With r2SCAN+rVV10, we obtain for Mg3Nb2O8 in C2/m a density ρ of 4.04 g/cm^3, an energy above the convex hull of competing phases of 204 meV per atom and an energy of cohesion of 6.06 eV/atom. Calculations on La3HgO in Pm-3m with r2SCAN+rVV10 yield a density ρ of 8.26 g/cm^3, an energy above the convex hull of competing phases of -3 meV per atom, an energy of cohesion of 4.76 eV/atom and a density of states at the Fermi energy of 0.63 per eV per atom. With r2SCAN meta-GGA, we obtain for Y2Ni3Si5 in Ibam a density ρ of 5.52 g/cm^3, an energy above the convex hull of competing phases of -3 meV per atom, an energy of cohesion of 5.36 eV/atom and a density of states at the Fermi energy of 0.25 per eV per atom. Calculations on Mn3N in P6322 with r2SCAN meta-GGA yield a density ρ of 6.29 g/cm^3, an energy above the convex hull of competing phases of 45 meV per atom, an energy of cohesion of 3.95 eV/atom and a density of states at the Fermi energy of 0.46 per eV per atom. Calculations on TiV2O4 in Fd-3m with r2SCAN+U yield a density ρ of 4.59 g/cm^3 and an energy above the convex hull of competing phases of -3 meV per atom. With r2SCAN+U, we obtain for Zr2MoO6 in P-1 a density ρ of 6.08 g/cm^3 and an energy above the convex hull of competing phases of 74 meV per atom. With r2SCAN+rVV10, we obtain for AgMgF3 in R-3c a density ρ of 5.35 g/cm^3, an energy above the convex hull of competing phases of -10 meV per atom and an energy of cohesion of 4.33 eV/atom. Calculations on Ca6Bi3O in Cc with r2SCAN+rVV10 yield a density ρ of 4.45 g/cm^3, an energy above the convex hull of competing phases of 158 meV per atom, an energy of cohesion of 3.73 eV/atom and a density of states at the Fermi energy of 0.09 per eV per atom.